Calculated properties

γ-Mg₂GeO₄
functional: GW (G₀W₀@r2SCAN)
calculated band gap: 6.56 eV
experiment: Mg2GeO4 (spinel, Fd-3m): optical gap = 5.1 eV (film, spectroscopic ellipsometry)

lanthanum zirconium oxide LaZr₉O₂₀ [P1]
functional: HSE06
calculated band gap: 2.28 eV

Mn₄Si₅O₁₅ [P-1]
functional: HSE06
calculated band gap: 2.47 eV

potassium selenide KSe₃ [C2]
functional: HSE06
calculated band gap: 1.17 eV

Co₄Ni₂Pd₃ intermetallic [C2/m]
functional: r²SCAN
calculated band gap: 0.00 eV

cesium chromium tin fluoride CsCrSnF₆ [Cm]
functional: r2SCAN+U
calculated band gap: 3.66 eV

V₂Ni₂Pd intermetallic [P4/mbm]
functional: r²SCAN
calculated band gap: 0.00 eV

potassium zinc thallium antimonide KZn₂TlSb₂ [P-3m1]
functional: HSE06
calculated band gap: 0.84 eV

barium dysprosium sulfide BaDy₂S₄ [Pnma]
functional: HSE06
remark: 4f levels left out
calculated band gap: 2.58 eV

TmBi₂O₄Br [P4/mmm]
functional: GW (G₀W₀@r2SCAN)
remark: 4f levels left out
calculated band gap: 2.82 eV

magnesium aluminum oxide MgAl₂O₄ [P3m1]
functional: HSE06
calculated band gap: 6.68 eV

rubidium mercury iodide RbHg₂I [Cmcm]
functional: HSE06
calculated band gap: 1.40 eV

Na₂Ni(CO₃)₂ [R-3]
functional: r2SCAN+U
calculated band gap: 3.83 eV

SrCo₃O(PO₄)₃ [P2₁/m]
functional: r2SCAN+U
calculated band gap: 1.00 eV

C₁₃H₁₅NO₄ [P-1]
functional: HSE06
calculated band gap: 3.81 eV

lithium plutonium sulfide LiPu₂S₃ [Immm]
functional: HSE06
calculated band gap: 0.00 eV